Simulation summary

ordered BaTe0.2Se0.8 (Immm)
functional: SCAN+rVV10
remark: doubtful: it includes the strain energy of another functional's geometry
formation enthalpy: -2.28 eV atom⁻¹